Simulation summary

With LAK on r²SCAN geometries, we obtain for an O atom (bonded to 3 Ga; 3.14 Å from the defect) at an O vacancy holding one H (charge +1; as H on metal; the missing O was bonded to 1 In and 2 Ga; nearest metals Ga at 1.9 Å, In at 2.5 Å, Ga at 2.9 Å, Ga at 2.9 Å and Ga at 3.3 Å) in amorphous mixed oxide of indium, gallium and zinc in the atomic proportions 1:4:1 (remark: such values missed their lab check; a learned potential made the glass) a NQCC C_Q for ¹⁷O of 4.61 MHz.
With LAK on r²SCAN geometries, we obtain for an O atom (bonded to 3 In and 1 Ga; to 2 In and 1 Ga without the defect; 2.54 Å from the defect) at an O vacancy holding two H (charge 0; as two H on metals; the missing O was bonded to 3 In and 1 Ga; nearest metals Ga at 1.9 Å, In at 2.2 Å, In at 2.3 Å, In at 2.5 Å and In at 3.4 Å) in amorphous In-Ga oxide (In:Ga = 2:1) (remark: such values missed their lab check; a learned potential made the glass) a NQCC C_Q for ¹⁷O of 2.73 MHz.
Calculations on an O atom (bonded to 4 Ga at 1.93 to 2.06 Å) in amorphous Ga2O3 (a-Ga2O3) (defect-free, quenched sample 4) with LAK on r²SCAN geometries (remark: such values missed their lab check; a learned potential made the glass; the sign means little, as η is near 1) yield a NQCC C_Q for ¹⁷O of -1.81 MHz.
Calculations on an O atom (bonded to 3 In and 1 Zn at 1.96 to 2.20 Å) in amorphous mixed oxide of indium, gallium and zinc in the atomic proportions 5:1:3 (defect-free, quenched sample 1) with r²SCAN (remark: such values missed their lab check; a learned potential made the glass) yield a NQCC C_Q for ¹⁷O of 1.28 MHz and a η (EFG) of 0.60.
Calculations on an O atom (of a hydroxyl; neighbours Zn at 2.05 Å (which has 5 O), In at 2.16 Å (6 O), In at 2.63 Å (6 O); H at 0.975 Å; 0.97 Å from the defect) at interstitial H (charge +1; as a hydroxyl; nearest metals Zn at 2.4 Å, Ga at 2.5 Å, In at 2.6 Å, In at 2.9 Å and Ga at 3.0 Å) in amorphous mixed oxide of indium, gallium and zinc in the atomic proportions 3:2:1 with r²SCAN (remark: such values missed their lab check; a learned potential made the glass) yield a NQCC C_Q for ¹⁷O of -5.68 MHz and a η (EFG) of 0.81.
Calculations on an O atom (bonded to 2 In and 1 Ga; 3.15 Å from the defect) at interstitial H (charge +1; as a hydroxyl; nearest metals Zn at 2.5 Å, In at 2.6 Å, In at 2.7 Å, In at 2.9 Å and In at 3.2 Å) in amorphous mixed oxide of indium, gallium and zinc in the atomic proportions 2:1:1 with r²SCAN (remark: such values missed their lab check; a learned potential made the glass) yield a NQCC C_Q for ¹⁷O of 4.43 MHz and a η (EFG) of 0.61.
With r²SCAN, we obtain for an O atom (bonded to 2 In and 1 Ga; 2.75 Å from the defect) at interstitial H (charge -1; as H on metal; nearest metals Ga at 1.7 Å, Zn at 1.7 Å, Zn at 3.4 Å, In at 3.6 Å and Zn at 3.6 Å) in low-density amorphous structure of InGaZnO4 at 4.75 grams per cubic centimetre (remark: such values missed their lab check; a learned potential made the glass; usually not the lowest form at this charge) a NQCC C_Q for ¹⁷O of 3.85 MHz and a η (EFG) of 0.79.
With HSE06 on r²SCAN geometries, we obtain for an O atom (bonded to 2 In and 2 Ga; 3.86 Å from the defect) at interstitial H (charge +1; as a hydroxyl; nearest metals In at 2.6 Å, In at 2.7 Å, In at 2.7 Å, In at 3.0 Å and Ga at 3.0 Å) in amorphous In-Ga oxide (In:Ga = 1:1) (remark: such values missed their lab check; a learned potential made the glass; includes a lasting rearrangement of the glass) a NQCC C_Q for ¹⁷O of -2.16 MHz.
Calculations on an O atom (bonded to 1 In and 2 Ga at 1.85 to 2.14 Å) in amorphous mixed oxide of indium, gallium and zinc in the atomic proportions 1:2:1 (defect-free, quenched sample 1) with r²SCAN with semicore states (remark: such values missed their lab check; a learned potential made the glass) yield a NQCC C_Q for ¹⁷O of 6.17 MHz.
Calculations on an O atom (neighbours Ga at 1.82 Å (which has 4 O), In at 2.08 Å (5 O), In at 2.13 Å (5 O); 2.39 Å from the defect) at an O vacancy (charge +2; the missing O was bonded to 4 In; nearest metals In at 2.4 Å, In at 2.5 Å, In at 2.6 Å, In at 3.1 Å and In at 3.2 Å) in amorphous In-Ga-O with In:Ga = 3:1 with r²SCAN (remark: such values missed their lab check; a learned potential made the glass; includes a lasting rearrangement of the glass) yield a NQCC C_Q for ¹⁷O of 4.99 MHz and a η (EFG) of 0.19.
Calculations on an O atom (bonded to 3 In and 1 Zn; 2.87 Å from the defect) at an O vacancy holding two H (charge +2; as one H on metal and a hydroxyl; the missing O was bonded to 2 In and 2 Zn; nearest metals Zn at 1.8 Å, In at 2.1 Å, In at 2.4 Å, Zn at 3.0 Å and Ga at 3.4 Å) in amorphous mixed oxide of indium, gallium and zinc in the atomic proportions 1:1:2 with r²SCAN (remark: such values missed their lab check; a learned potential made the glass) yield a NQCC C_Q for ¹⁷O of 1.66 MHz and a η (EFG) of 0.76.
Calculations on an O atom (bonded to 2 Ga and 1 Zn at 1.80 to 1.96 Å) in amorphous In-Ga-Zn oxide (In:Ga:Zn = 2:2:1) (defect-free, quenched sample 2) with r²SCAN with semicore states (remark: such values missed their lab check; a learned potential made the glass) yield a NQCC C_Q for ¹⁷O of 5.64 MHz.
With LAK on r²SCAN geometries, we obtain for an O atom (bonded to 1 In and 2 Ga; 2.65 Å from the defect) at an O vacancy holding one H (charge -1; as H on metal; the missing O was bonded to 2 In and 2 Ga; nearest metals Ga at 1.9 Å, Ga at 2.4 Å, In at 2.5 Å, In at 2.6 Å and In at 2.7 Å) in amorphous In-Ga oxide (In:Ga = 1:2) (remark: such values missed their lab check; a learned potential made the glass; metals trap two of the electrons, and in HSE06 such forms are almost never as stable as charge +1) a NQCC C_Q for ¹⁷O of 5.21 MHz.
With LAK on r²SCAN geometries, we obtain for an O atom (bonded to 2 In and 1 Ga; 2.76 Å from the defect) at interstitial H (charge -1; as H on metal; nearest metals Zn at 1.7 Å, Zn at 1.7 Å, In at 3.0 Å, In at 3.2 Å and Ga at 3.3 Å) in amorphous mixed oxide of indium, gallium and zinc in the atomic proportions 3:1:2 (remark: such values missed their lab check; a learned potential made the glass; the structure isn't a minimum in HSE06; usually not the lowest form at this charge; includes a lasting rearrangement of the glass) a NQCC C_Q for ¹⁷O of 6.17 MHz.
Calculations on an O atom (bonded to 2 In and 3 Zn; 3.04 Å from the defect) at an O vacancy holding two H (charge 0; as two H on metals; the missing O was bonded to 2 In and 1 Zn; nearest metals Zn at 1.9 Å, In at 2.0 Å, In at 2.1 Å, In at 3.1 Å and In at 3.4 Å) in amorphous In-Zn-O with In:Zn = 1:1 with HSE06 on r²SCAN geometries (remark: such values missed their lab check; a learned potential made the glass; includes a lasting rearrangement of the glass) yield a NQCC C_Q for ¹⁷O of 1.43 MHz.
Calculations on an O atom (bonded to 4 In; 3.61 Å from the defect) at an O vacancy holding one H (charge -1; as H on metal; the missing O was bonded to 4 In; nearest metals In at 1.7 Å, In at 1.9 Å, In at 2.2 Å, In at 3.1 Å and In at 3.7 Å) in amorphous mixed oxide of indium, gallium and zinc in the atomic proportions 10:1:1 with HSE06 on r²SCAN geometries (remark: such values missed their lab check; a learned potential made the glass; it may ionize in a larger cell; metals trap two of the electrons, and in HSE06 such forms are almost never as stable as charge +1) yield a NQCC C_Q for ¹⁷O of -0.87 MHz.
Calculations on an O atom (bonded to 2 Ga and 2 Zn; 2.45 Å from the defect) at interstitial H (charge -1; as a hydroxyl; nearest metals Ga at 2.4 Å, Zn at 2.5 Å, Zn at 2.5 Å, In at 2.5 Å and Zn at 2.6 Å) in amorphous mixed oxide of indium, gallium and zinc in the atomic proportions 2:1:3 with LAK on r²SCAN geometries (remark: such values missed their lab check; a learned potential made the glass; it may ionize in a larger cell; metals trap two of the electrons, and in HSE06 such forms are almost never as stable as charge +1; includes a lasting rearrangement of the glass) yield a NQCC C_Q for ¹⁷O of -2.45 MHz.
With HSE06 on r²SCAN geometries, we obtain for an O atom (bonded to 1 In, 1 Ga and 1 Zn; 2.89 Å from the defect) at an O vacancy (charge 0; the missing O was bonded to 1 In, 1 Ga and 2 Zn; nearest metals Zn at 1.6 Å, Ga at 1.8 Å, Zn at 1.8 Å, In at 2.9 Å and Zn at 3.4 Å) in amorphous mixed oxide of indium, gallium and zinc in the atomic proportions 2:1:2 (remark: such values missed their lab check; a learned potential made the glass) a NQCC C_Q for ¹⁷O of 5.18 MHz.
With HSE06 on r²SCAN geometries, we obtain for an O atom (bonded to 2 Ga and 1 Zn; 2.49 Å from the defect) at interstitial H (charge -1; as H on metal; nearest metals Zn at 1.6 Å, Ga at 2.2 Å, Ga at 2.4 Å, Ga at 2.9 Å and Ga at 3.0 Å) in amorphous Ga-Zn-O with Ga:Zn = 1:1 (remark: such values missed their lab check; a learned potential made the glass; usually not the lowest form at this charge) a NQCC C_Q for ¹⁷O of 5.10 MHz.
Calculations on an O atom (bonded to 4 Zn at 1.92 to 2.20 Å) in amorphous Ga-Zn-O with Ga:Zn = 1:5 (defect-free, quenched sample 2) with r²SCAN with semicore states (remark: such values missed their lab check; a learned potential made the glass) yield a NQCC C_Q for ¹⁷O of -2.66 MHz.
Calculations on an O atom (bonded to 3 In and 1 Zn at 2.15 to 2.34 Å) in amorphous mixed oxide of indium, gallium and zinc in the atomic proportions 5:1:6 (defect-free, quenched sample 1) with LAK on r²SCAN geometries (remark: such values missed their lab check; a learned potential made the glass) yield a NQCC C_Q for ¹⁷O of -2.04 MHz.
With HSE06 on r²SCAN geometries, we obtain for an O atom (neighbours Ga at 1.82 Å (which has 4 O), Ga at 1.84 Å (5 O), Ga at 1.90 Å (4 O); 2.58 Å from the defect) at interstitial H (charge -1; as H on metal; nearest metals Ga at 1.6 Å, Ga at 2.5 Å, Ga at 2.8 Å, Ga at 3.0 Å and Ga at 3.3 Å) in amorphous Ga-Zn-O with Ga:Zn = 5:1 (remark: such values missed their lab check; a learned potential made the glass; usually not the lowest form at this charge) a NQCC C_Q for ¹⁷O of 5.73 MHz and a η (EFG) of 0.34.
Calculations on an O atom (bonded to 2 In and 2 Ga; 3.07 Å from the defect) at interstitial H (charge -1; as H on metal; nearest metals Ga at 1.6 Å, Ga at 2.0 Å, Ga at 2.4 Å, In at 3.1 Å and Ga at 3.2 Å) in amorphous In-Ga-O with In:Ga = 1:5 with r²SCAN (remark: such values missed their lab check; a learned potential made the glass; usually not the lowest form at this charge; the sign means little, as η is near 1) yield a NQCC C_Q for ¹⁷O of -1.66 MHz and a η (EFG) of 0.97.
Calculations on an O atom (bonded to 3 In; 1.64 Å from the defect) at interstitial H (charge -1; as a hydroxyl; nearest metals In at 2.6 Å, In at 2.7 Å, In at 2.8 Å, In at 2.9 Å and In at 2.9 Å) in amorphous In-Zn-O with In:Zn = 5:1 with HSE06 on r²SCAN geometries (remark: such values missed their lab check; a learned potential made the glass; it may ionize in a larger cell; metals trap two of the electrons, and in HSE06 such forms are almost never as stable as charge +1; includes a lasting rearrangement of the glass) yield a NQCC C_Q for ¹⁷O of 3.30 MHz.